First-principles data

Task: estimate the PBEsol result for the (001) surface of monoclinic Mg₂Zn intermetallic (space group C2/m) (t_film = 7.1 Å).
Answer: E_vac − E_F 3.79 eV

Q: What does PBE+D3(BJ) give for monoclinic Zn₅S₄Se (space group Cm)?
A: The calculated largest gap near E_F is 1.451 eV and the calculated HOMO-LUMO gap is 1.451 eV.

Task: estimate the revPBE result for the (110) surface of rock-salt CeS (t_film = 9.9 Å).
Answer: calculated E_g 0.00 eV
In experiments on bulk CeS (cubic, Fm-3m), the band gap is 0 eV (metallic, no gap).

Q: What does PBEsol give for the (001) surface of orthorhombic lead hafnium oxide (PbHfO₃) (space group Pnma) (t_film = 11.6 Å)?
A: The average distance from each atom to its closest neighbor is 2.104 Å, the film thickness (nucleus to nucleus) is 10.57 Å and the shortest interatomic distance d_min is 1.938 Å.

Task: estimate the PET-OMat-S (machine-learned potential) result for trigonal iron nickel telluride (FeNiTe₂) (space group P3̄m1).
Answer: softest optical mode frequency at q = 0 (negative if unstable) 89.19 cm-1

Task: estimate the LDA result for triclinic In₄AsPO₁₀ (space group P1).
Answer: ΔH_f -1.88 eV per atom

Q: What does PBEsol give for neutral V_{Si} (site 5 of 5) in rhombohedral Ge₇Si₅ (space group R3) (24-atom supercell)?
A: The calculated HOMO-LUMO gap is 0.000 eV.

Task: estimate the PBEsol result for neutral V_{Te} (next to 1 Pt and 2 Sn) in monoclinic tin platinum telluride (SnPtTe₄) (space group P2/m) (24-atom supercell).
Answer: average displacement of first-nearest-neighbor atoms away from the defect site 0.031 Å and displacement d_max of the most displaced host atom 0.349 Å

Q: What does mBJ give for N substituting for C (site 4 of 5) in TiSi4C5 (space group R3m) (20% N) (remark: doubtful)?
A: The net magnetic moment of the simulation cell (spin only) is 0.262 Bohr magnetons and the largest on-site spin moment is 0.150 Bohr magnetons.

Task: estimate the PBE+D3(BJ) result for Mg2SnBr6 (space group C2/m).
Answer: softest optical mode frequency at q = 0 (negative if unstable) 37.68 cm-1

Q: What does PET-OMat-S (machine-learned potential) give for Au substituting for Ag in Ag (space group Fm-3m) (1 in 27)?
A: The substitutional energy is -0.23 eV.

Q: What does r²SCAN give for orthorhombic Mg₂CdSe₂S (space group Cmc2₁)?
A: The electron effective mass m* is 0.22 m_e.

Task: estimate the PBEsol result for the (100) surface of Ga3NSb2 (space group I-4m2) (3.9 Å film).
Answer: average distance from each atom to its closest neighbor 2.247 Å, film thickness (nucleus to nucleus) 4.268 Å and shortest interatomic distance d_min 1.839 Å

Q: What does vdW-DF give for neutral I_{Bi} (3-fold site) in beta-BiI (24-atom supercell, Bi-rich conditions) (remark: doubtful: it includes the strain energy of another functional's geometry)?
A: The formation energy is 1.51 eV.

Task: estimate the PBE result for Hf_{Zr} in tetragonal Zr₂HCl (space group P4̄m2) (1/16 substitution).
Answer: lattice parameter a 3.213 Å, lattice constant c 6.634 Å, ⟨d_NN⟩ (dopant site, 2-fold coordination) 1.983 Å and atomic volume change ΔΩ/Ω_0 -0.090 %

Q: What does PBEsol give for Mg substituting for Zn in CuZn (space group R-3m) (1 in 16)?
A: The substitutional energy is 0.21 eV.

Task: estimate the r²SCAN result for the (101̄0) surface of hexagonal lead sulfide (PbS) (space group P6₃mc) (t_film = 7.1 Å).
Answer: E_vac − E_CBM 4.00 eV
In the lab, PbS (Fm-3m) shows an electron affinity of 4.6 eV (300 K).

Q: What does PBEsol give for a neutral Ti vacancy (site 3 of 3) in ZrTi2N3 (space group P2/m) (24-atom cell)?
A: The density of states within about 0.4 eV of the Fermi energy is 0.354 states/eV per atom.

Q: What does mBJ give for N_{O} (next to 3 O, 2 Ta and 2 Y) in monoclinic yttrium tantalum oxide (YTaO₄) (space group P2₁) (1/16 substitution) (remark: doubtful)?
A: The calculated largest gap near E_F is 2.996 eV.
In the lab, undoped YTaO4 (phase not stated) shows an optical gap of 5.0 eV (luminescence excitation spectrum).

Task: estimate the r²SCAN result for a (100) film of InGaAs2 (about 12 Å thick ({11-20} on the underlying hexagonal axes), with Sb for the outermost As).
Answer: calculated smallest direct gap 1.326 eV

Task: estimate the r²SCAN result for the (100) surface of tetragonal cobalt nickel silicide (Co₂NiSi₆) (space group I4/mmm) (t_film = 3.8 Å).
Answer: E_vac − E_F 4.80 eV

Task: estimate the PBE+rVV10L result for orthorhombic Si₂CGe (space group Pmm2).
Answer: density of states within about 0.4 eV of the Fermi energy 0.118 states/eV per atom

Task: estimate the r²SCAN result for neutral V_{N} (next to 2 Mo and 4 W) in orthorhombic tungsten molybdenum nitride (WMoN₂) (space group Pmm2) (32-atom supercell).
Answer: density of states within about 0.4 eV of the Fermi energy 0.461 states/eV per atom

Q: What does r²SCAN+D3(BJ) give for PdPtSTe (space group R3m)?
A: The ΔH_f is -0.29 eV per atom.